DFT results

Crystal; System; Functional; Remark; Result
a-Ga-Zn-O (cation ratio Ga:Zn = 1:1); "O atom (bonded to 1 Ga and 2 Zn; 2.90 Å from the defect) at an O vacancy holding one H (charge -1; as H on metal; the missing O was bonded to 2 Ga and 1 Zn; nearest metals Ga at 1.2 Å, Ga at 1.7 Å, Zn at 2.7 Å, Ga at 3.5 Å and Zn at 3.6 Å)"; LAK on r2SCAN geometries; "such values missed their lab check; a learned potential made the glass; metals trap two of the electrons"; ¹⁷O NMR quadrupolar coupling parameter C_Q 4.44 MHz
a-In-Zn-O (cation ratio In:Zn = 1:3); "O atom (bonded to 1 In and 3 Zn; to 4 Zn without the defect; 2.43 Å from the defect) at an O vacancy (charge +2; the missing O was bonded to 2 In and 1 Zn; nearest metals In at 2.4 Å, In at 2.4 Å, Zn at 2.7 Å, Zn at 3.0 Å and Zn at 3.4 Å)"; LAK on r2SCAN geometries; "such values missed their lab check; a learned potential made the glass"; ¹⁷O NMR quadrupolar coupling parameter C_Q -2.22 MHz
amorphous indium gallium zinc oxide with an atomic ratio of In:Ga:Zn = 3:1:1; "O atom (bonded to 2 In and 1 Ga; 3.10 Å from the defect) at interstitial H (charge -1; as a hydroxyl; nearest metals Ga at 2.5 Å, In at 2.7 Å, Ga at 2.7 Å, In at 2.9 Å and Ga at 3.1 Å)"; LAK on r2SCAN geometries; "such values missed their lab check; a learned potential made the glass; it may ionize in a larger cell; metals trap two of the electrons, and in HSE06 such forms are almost never as stable as charge +1; includes a lasting rearrangement of the glass"; ¹⁷O NMR quadrupolar coupling parameter C_Q 3.76 MHz
a-In-Zn-O (cation ratio In:Zn = 2:1); O atom (bonded to 2 In and 2 Zn at 2.00 to 2.23 Å), defect-free, melt-quenched sample 3; LAK on r2SCAN geometries; "such values missed their lab check; a learned potential made the glass; the sign means little, as η is near 1"; ¹⁷O NMR quadrupolar coupling parameter C_Q -1.26 MHz
a-Ga-Zn-O (cation ratio Ga:Zn = 1:5); "O atom (bonded to 1 Ga and 3 Zn; 3.56 Å from the defect) at interstitial H (charge +1; as a hydroxyl; nearest metals Zn at 2.3 Å, Zn at 2.3 Å, Zn at 2.5 Å, Zn at 2.6 Å and Zn at 2.6 Å)"; DFT-r2SCAN; "such values missed their lab check; a learned potential made the glass; the sign means little, as η is near 1"; "¹⁷O NMR quadrupolar coupling parameter C_Q -2.47 MHz; electric field gradient asymmetry parameter 0.97"
amorphous indium gallium zinc oxide with an atomic ratio of In:Ga:Zn = 1:2:1; O atom (bonded to 2 Ga and 2 Zn at 1.89 to 2.04 Å), defect-free, melt-quenched sample 5; LAK on r2SCAN geometries; "such values missed their lab check; a learned potential made the glass"; ¹⁷O NMR quadrupolar coupling parameter C_Q -1.80 MHz
a-In-Ga-O (cation ratio In:Ga = 1:2); O atom (bonded to 3 In at 2.05 to 2.09 Å), defect-free, melt-quenched sample 4; r2SCAN with semicore states; "such values missed their lab check; a learned potential made the glass"; ¹⁷O NMR quadrupolar coupling parameter C_Q 4.26 MHz
amorphous In-Zn oxide (In:Zn = 1:5); "O atom (bonded to 1 In and 3 Zn; 3.18 Å from the defect) at an O vacancy holding one H (charge +1; as H on metal; the missing O was bonded to 2 In and 1 Zn; nearest metals Zn at 2.0 Å, In at 2.1 Å, In at 2.5 Å, Zn at 2.8 Å and Zn at 3.2 Å)"; LAK on r2SCAN geometries; "such values missed their lab check; a learned potential made the glass"; ¹⁷O NMR quadrupolar coupling parameter C_Q 2.55 MHz
amorphous In-Ga oxide (In:Ga = 1:5); "O atom (bonded to 3 Ga; 2.53 Å from the defect) at an O vacancy holding one H (charge -1; as H on metal; the missing O was bonded to 3 Ga; nearest metals Ga at 1.6 Å, Ga at 1.8 Å, Ga at 2.5 Å, Ga at 3.4 Å and Ga at 3.6 Å)"; DFT-r2SCAN; "such values missed their lab check; a learned potential made the glass; metals trap two of the electrons, and in HSE06 such forms are almost never as stable as charge +1"; "¹⁷O NMR quadrupolar coupling parameter C_Q 5.70 MHz; electric field gradient asymmetry parameter 0.24"
a-Ga-Zn-O (cation ratio Ga:Zn = 5:1); "O atom (bonded to 2 Ga and 1 Zn; 2.31 Å from the defect) at an O vacancy holding two H (charge 0; as two H on metals; the missing O was bonded to 3 Ga; nearest metals Ga at 1.7 Å, Ga at 1.9 Å, Ga at 2.0 Å, Ga at 3.2 Å and Zn at 3.2 Å)"; LAK on r2SCAN geometries; "such values missed their lab check; a learned potential made the glass; includes a lasting rearrangement of the glass"; ¹⁷O NMR quadrupolar coupling parameter C_Q 5.96 MHz
a-In₂O₃; "O atom (bonded to 3 In; to 4 In without the defect; 3.58 Å from the defect) at interstitial H (charge -1; as a hydroxyl; nearest metals In at 2.3 Å, In at 2.7 Å, In at 2.7 Å, In at 2.8 Å and In at 3.1 Å)"; DFT-r2SCAN; "such values missed their lab check; a learned potential made the glass; it may ionize in a larger cell; metals trap two of the electrons, and in HSE06 such forms are almost never as stable as charge +1; includes a lasting rearrangement of the glass; the sign means little, as η is near 1"; "¹⁷O NMR quadrupolar coupling parameter C_Q 4.48 MHz; electric field gradient asymmetry parameter 0.96"
amorphous indium gallium zinc oxide with an atomic ratio of In:Ga:Zn = 1:4:1; "O atom (bonded to 3 Ga; 2.75 Å from the defect) (the lower in coupling of 2 such) at interstitial H (charge -1; as H on metal; nearest metals Ga at 1.7 Å, Zn at 1.8 Å, Ga at 2.8 Å, Ga at 3.0 Å and Ga at 3.1 Å)"; LAK on r2SCAN geometries; "such values missed their lab check; a learned potential made the glass; usually not the lowest form at this charge"; ¹⁷O NMR quadrupolar coupling parameter C_Q -5.66 MHz
a-In-Ga-O (cation ratio In:Ga = 1:1); "O atom (bonded to 4 In; to 3 In without the defect; 3.73 Å from the defect) at interstitial H (charge -1; as a hydroxyl; nearest metals Ga at 2.4 Å, In at 2.5 Å, In at 2.6 Å, Ga at 2.6 Å and Ga at 2.8 Å)"; LAK on r2SCAN geometries; "such values missed their lab check; a learned potential made the glass; it may ionize in a larger cell; metals trap two of the electrons, and in HSE06 such forms are almost never as stable as charge +1; includes a lasting rearrangement of the glass"; ¹⁷O NMR quadrupolar coupling parameter C_Q -3.14 MHz
a-In-Zn-O (cation ratio In:Zn = 1:2); "O atom (bonded to 2 In and 2 Zn; 3.45 Å from the defect) at interstitial H (charge +1; as a hydroxyl; nearest metals Zn at 2.2 Å, Zn at 2.5 Å, In at 2.6 Å, In at 2.6 Å and In at 2.8 Å)"; DFT-r2SCAN; "such values missed their lab check; a learned potential made the glass"; "¹⁷O NMR quadrupolar coupling parameter C_Q 2.78 MHz; electric field gradient asymmetry parameter 0.69"
amorphous indium gallium zinc oxide with an atomic ratio of In:Ga:Zn = 2:1:2; "O atom (bonded to 1 In, 1 Ga and 2 Zn; 3.42 Å from the defect) at interstitial H (charge -1; as a hydroxyl; nearest metals Zn at 2.6 Å, Zn at 2.7 Å, In at 2.7 Å, Ga at 3.0 Å and Zn at 3.2 Å)"; HSE06 on r2SCAN geometries; "such values missed their lab check; a learned potential made the glass; it may ionize in a larger cell; metals trap two of the electrons, and in HSE06 such forms are almost never as stable as charge +1; includes a lasting rearrangement of the glass"; ¹⁷O NMR quadrupolar coupling parameter C_Q -3.82 MHz
a-InGaZnO₄; "O atom (bonded to 2 In and 2 Zn; 3.26 Å from the defect) at an O vacancy with one H 3.5 Å away (charge -1; as H on metal; the missing O was bonded to 3 In and 1 Zn; the metals nearest to the vacant site are Zn at 1.5 Å, Zn at 1.7 Å, Zn at 1.8 Å, Zn at 2.4 Å and Zn at 3.2 Å)"; HSE06 on r2SCAN geometries; "such values missed their lab check; a learned potential made the glass; metals trap two of the electrons, and in HSE06 such forms are almost never as stable as charge +1; includes a lasting rearrangement of the glass"; ¹⁷O NMR quadrupolar coupling parameter C_Q -3.37 MHz